First-principles data

Q: What does PBEsol on HSE06 geometries give for a defect pair of phosphorus on the carbon site and magnesium on the silicon site in 4H-SiC (4H polytype, charge 0, spin 1/2, on the quasi-cubic site of C and the quasi-cubic site of Si, about Cs symmetry, nucleus: C with 4 Si at 1.88 to 1.90 Å, 2.83 Å from the atom with the most spin, mean of 2 alike)?
A: The ¹³C Fermi contact term a is 7.43 MHz, the ¹³C anisotropic hyperfine parameter b (A∥ = a + 2b) is 6.67 MHz and the integrated spin magnetization in the atom's Voronoi volume is 0.061 electrons.

Task: estimate the HSE06 hybrid DFT result for Al on C's site next to a vacancy of C in C (space group Fd-3m) (charge 0, spin 1/2, about Cs symmetry, nucleus: C with 3 C at 1.51 to 1.52 Å and 1 Al at 2.06 Å, 2.73 Å from the atom with the most spin, mean of 2 alike).
Answer: ¹³C Fermi contact term a 85.8 MHz, ¹³C anisotropic hyperfine parameter b (A∥ = a + 2b) 30.5 MHz, integrated spin magnetization in the atom's Voronoi volume 0.271 electrons, spin-up minus spin-down s occupation in the atom's PAW sphere 0.017 electrons and PAW-sphere p spin population of the atom 0.167 electrons